Computed values

Ru2Al3 in I4/mmm by r²SCAN+rVV10//rev-vdW-DF2 => harmonic enthalpy of formation at 298 K -0.751 eV/atom
isolated neutral Sc–Pb diatomic system, lowest state identified, negative values mean the lead end is negative by scalar-relativistic r²SCAN => dipole moment (0.3 Å apart) 2.61 D, dipole moment (0.35 Å apart) 2.87 D, dipole moment (0.4 Å apart) -0.62 D, dipole moment (0.45 Å apart) 2.39 D, dipole moment (0.5 Å apart) -2.07 D, dipole moment (0.6 Å apart) -4.40 D
amorphous InGaZnO4, O atom (neighbours Ga at 1.85 Å (which has 4 O), Zn at 2.01 Å (4 O), Ga at 2.09 Å (5 O), Zn at 2.21 Å (5 O); 3.75 Å from the defect) at an O vacancy (charge 0; the missing O was bonded to 2 In and 1 Zn; nearest metals In at 1.8 Å, In at 1.8 Å, Zn at 2.9 Å, Zn at 3.4 Å and Ga at 3.6 Å) by LAK with a full core hole on r²SCAN geometries (remark: such values missed their lab check; a learned potential made the glass) => shift of the onset of the O K-edge absorption (relative to the same atom without the defect) 0.45 eV, shift of the centroid of the O K-edge absorption (relative to the same atom without the defect) 0.10 eV
cubic aluminium in Fm-3m, No. 225, free-standing (111) slab, 1.15 nm thick,, 5 atomic layers thick, top surface covered by an ordered hydrogen overlayer at 7.3 atoms nm⁻², T = 300 K, current ∥ [10-1], from atomic-sphere projections by DFT (r2SCAN) (remark: the adsorbed layer is unstable against desorbing as molecules) => share of the ballistic conductance (on the adsorbed H) 2.3 %, share of the ballistic conductance (layer 1 from the top) 20.2 %, share of the ballistic conductance (layer 2 from the top) 18.7 %, share of the ballistic conductance (layer 3 from the top) 19.0 %, share of the ballistic conductance (layer 4 from the top) 19.6 %, share of the ballistic conductance (layer 5 from the top) 20.2 %